Computed values

[PBEsol] trigonal CoLa6Te2 (P31m, trigonal), neutral La vacancy (14-fold site), 27-atom supercell: electronic density of states near the Fermi level (within about 0.4 eV) = 1.050 states/eV per atom
[TASK] monoclinic Sc2I3 (C2/m, monoclinic): theoretical largest Eg near the Fermi energy = 0.751 eV, theoretical HOMO-LUMO energy gap ΔEHL = 0.751 eV
[r2SCAN] triclinic NiSe2V2O10 (P-1, triclinic), neutral Ni self-interstitial, 30-atom supercell: total magnetic moment per cell = 6 μB, maximum spin magnetic moment on a single atom = 1.662 μB
[optB88-vdW] vacancy-ordered double perovskite cesium hexachlorotellurate(IV), (111)-oriented surface, film 12.0 angstroms in thickness: IP = 6.29 eV